Calculated properties

Calculations on RbNaGd₂O₄ [Cmcm] with PBE yield a calculated E_gap of 3.13 eV.
Calculations on arsenious oxide [P1] with r2SCAN+D4 yield a calculated E_gap of 3.88 eV. When As2O3 (monoclinic, P21/c) is measured, the band gap is 4.0 eV.
Calculations on Pr3O3I2Cl [C2/m] with PBE (remark: 4f levels left out) yield a calculated E_gap of 4.12 eV.
With r2SCAN, we obtain for HfPd [Pm-3m] a calculated E_gap of 0.00 eV.
With r2SCAN, we obtain for CsAu2TaSe4 [P2] a calculated E_gap of 1.34 eV.
Calculations on Cs₂NaAl₃F₁₂ [R3̄m] with r2SCAN0 yield a calculated E_gap of 10.90 eV.
Calculations on La₂ZnSi₃ [P6̄m2] with r2SCAN yield a calculated E_gap of 0.00 eV.
Calculations on Na₄PdPtO₄ [Pmmm] with HSE06 yield a calculated E_gap of 2.84 eV.
With HSE06, we obtain for IrVO₄ [P4̄2₁m] a calculated E_gap of 0.00 eV.
With HSE06, we obtain for NaLiGaSb [F-43m] a calculated E_gap of 0.69 eV.
Calculations on RbCuS [Pnma] with PBE yield a calculated E_gap of 1.81 eV.
Calculations on lutetium oxide chloride [P4/nmm] with DD-r2SCANH with spin-orbit coupling yield a calculated E_gap of 7.30 eV.